HSE06 hybrid DFT predicts that FeSi₂Ti₂ (space group No. 71) has a formation energy per atom of -0.44 eV atom⁻¹.
r2SCAN meta-GGA gives CoTa₂W (space group No. 166) a formation energy per atom of 0.37 eV atom⁻¹.
PET-MAD-S 1.6 (machine-learned potential) predicts that CdHgMg₄Se₈Zn₂ (space group No. 6) has a formation energy per atom of -1.06 eV atom⁻¹.
LAK predicts that FePTa (space group No. 62) (remark: doubtful: it includes the strain energy of another functional's geometry) has a formation energy per atom of -0.48 eV atom⁻¹.